Computed values

zinc blende BeSe, uniaxially strained by -2% along [110] by DFT (PBEsol) → total (electronic + ionic) dielectric constant 7.7